Simulation summary

Q: What does r2SCAN+rVV10 give for the (102) face of InSbSe3 (Pnma) (Se termination above InSbSe)?
A: The outward relaxation of surface Se atoms relative to the slab center is -0.10 Å.

Task: estimate the DFT (r2SCAN) result for the (001) surface of BaCa4Cu2N4 (P4/ncc) (ending in 4 Ca over 4 N).
Answer: outward relaxation of surface Ca atoms relative to the slab center -0.01 Å

Task: estimate the r2SCAN+rVV10 result for the (210) face of rock-salt lead(II) selenide (half a layer of PbSe termination above PbSe).
Answer: outward relaxation of surface Pb atoms relative to the slab center -0.19 Å and outward relaxation of surface Se atoms relative to the slab center -0.13 Å

Q: What does DFT (r2SCAN) give for the (010) face of La2Ir3Ge5 (Ibam) (Ge termination above Ir)?
A: The outward relaxation of surface Ge atoms relative to the slab center is -0.32 Å.

Task: estimate the DFT (r2SCAN) result for the (110) face of NaCl-type holmium monosulfide (HoS termination above HoS).
Answer: outward relaxation of surface Ho atoms relative to the slab center -0.17 Å and outward relaxation of surface S atoms relative to the slab center 0.07 Å

Q: What does DFT (r2SCAN) give for the (512) face of Ca3HfZr2N6 (C2/m) (CaZrN2 (out of Ca3HfZr2N6) termination above Ca2HfZrN4 (out of Ca3HfZr2N6) and Ca3HfZr2N6)?
A: The outward relaxation of surface N atoms relative to the slab center is -0.20 Å, the outward relaxation of surface Zr atoms relative to the slab center is -0.31 Å and the outward relaxation of surface Ca atoms relative to the slab center is -0.03 Å.

Q: What does DFT (r2SCAN) give for the (001) face of LaCo2AsN (Cmcm) (half a layer of LaAs termination above Co)?
A: The outward relaxation of surface La atoms relative to the slab center is -0.05 Å and the outward relaxation of surface As atoms relative to the slab center is 0.11 Å.

Task: estimate the r2SCAN+rVV10 result for the (101) face of vanadyl molybdate (VMoO5) (P4/n) (half a layer of O termination above O, half a layer of O and Mo).
Answer: outward relaxation of surface O atoms relative to the slab center 0.32 Å

Q: What does r2SCAN+rVV10 give for the (001) face of C16H12CdN10S2 (P-1) (H termination above CH, H, half a layer of C, half a layer of C, N, C and C)?
A: The outward relaxation of surface H atoms relative to the slab center is -0.10 Å.

Task: estimate the DFT (r2SCAN) result for the (10-1) face of Hf6C5N (C2/m) (Hf6C5N termination above Hf6C5N).
Answer: outward relaxation of surface Hf atoms relative to the slab center -0.10 Å, outward relaxation of surface C atoms relative to the slab center -0.01 Å and outward relaxation of surface N atoms relative to the slab center -0.04 Å

Q: What does r2SCAN+U give for the (100) face of Cs3MnF7 (P4/mbm) (Cs termination above F)?
A: The outward relaxation of surface Cs atoms relative to the slab center is -0.09 Å.

Task: estimate the DFT (r2SCAN) result for the (110) face of RbCuO2 (Cmcm) (Rb termination above 2 O).
Answer: outward relaxation of surface Rb atoms relative to the slab center -0.09 Å

Task: estimate the r2SCAN+U result for the (110) face of Cs2V5O13 (I4mm) (O termination above O, half a layer of Cs, V and 2 O).
Answer: outward relaxation of surface O atoms relative to the slab center 0.03 Å

Task: estimate the DFT (r2SCAN) result for the (13-1) surface of Ag2Ni2AsO6 (C2/m) (ending in O over 2 O).
Answer: outward relaxation of surface O atoms relative to the slab center -0.12 Å

Task: estimate the DFT (r2SCAN) result for the (10-14) surface of Sr6Ga5N (R-3c) (ending in Sr over Sr and 2 Ga).
Answer: outward relaxation of surface Sr atoms relative to the slab center -0.05 Å

Q: What does DFT (r2SCAN) give for the (210) surface of TaRhP (Pnma) (ending in P over Ta)?
A: The outward relaxation of surface P atoms relative to the slab center is -0.02 Å.

Q: What does DFT (r2SCAN) give for the (010) face of HfZr2FeCu2Al3 (Amm2) (Zr termination above Cu)?
A: The outward relaxation of surface Zr atoms relative to the slab center is -0.20 Å.

Task: estimate the r2SCAN+rVV10 result for the (01-1) surface of C18H10CuN4O4 (P-1) (ending in H (out of CuCONH) over CH, CH (out of C2H), C (out of C2H), N, C, CuCON (out of CuCONH) and C).
Answer: outward relaxation of surface H atoms relative to the slab center -0.04 Å

Task: estimate the r2SCAN+rVV10 result for the (010) face of GeBr2F10 (P2_1/c) (F termination above F and Br).
Answer: outward relaxation of surface F atoms relative to the slab center 0.16 Å

Q: What does DFT (r2SCAN) give for the (0001) face of Cu2NiMn3O8 (R-3m) (half a layer of Ni termination above Cu)?
A: The outward relaxation of surface Ni atoms relative to the slab center is -0.16 Å.

Q: What does r2SCAN+rVV10 give for the (010) face of C11H10Cl2CuIN2S2 (P-1) (HCl termination above H)?
A: The outward relaxation of surface Cl atoms relative to the slab center is 0.06 Å and the outward relaxation of surface H atoms relative to the slab center is -0.22 Å.

Q: What does r2SCAN+rVV10 give for the (100) face of Ca5Ga2Sb6 (Pbam) (Ca (out of CaGa) termination above Ga (out of CaGa) and Sb)?
A: The outward relaxation of surface Ca atoms relative to the slab center is -0.43 Å.

Task: estimate the DFT (r2SCAN) result for the (21-30) face of TmCuSn (P6_3/mmc) (half a layer of Tm termination above CuSn).
Answer: outward relaxation of surface Tm atoms relative to the slab center -0.36 Å

Task: estimate the r2SCAN+U result for the (0001) face of NiRuF6 (R-3) (half a layer of Ni termination above 3 F).
Answer: outward relaxation of surface Ni atoms relative to the slab center -2.17 Å